Calculations on B2 CaCd (Pm-3m) with r2SCAN, for the best-conducting or the mean polarisation (remark: above a zero of ε1 at 1.94 eV that is too damped to count) yield an energy of the lowest plasmon for the best-conducting or the mean polarisation of 8.65 eV.
Calculations on Ta2W (I4/mmm) with r2SCAN, for the best-conducting or the mean polarisation (remark: above a zero of ε1 at 1.71 eV that is too damped to count) yield an energy of the lowest plasmon for the best-conducting or the mean polarisation of 23.47 eV.